Simulation summary

MgPd2Cu (space group I4/mmm) / DFT-r2SCAN / E_f -0.48 eV atom⁻¹